{"formula": "bulk Ge (Fd-3m) containing P_Ge defects at a site fraction of 1.56% (6.8×10²⁰ cm⁻³)", "case": "periodic array of neutral dopants, at the undoped r2SCAN lattice, no spin-orbit coupling, conduction band edge taken at L", "xc": "HSE06 on r2SCAN geometries", "remark": "not checked against measurements; the band edge that is followed isn't the host's outermost in this method", "calculated undoped host band gap [eV]": 0.734}